When NbTa2W3 (P2/m) is calculated with r²SCAN, the Nb-site bond length averaged over the 8 nearest neighbours is 2.790 angstrom.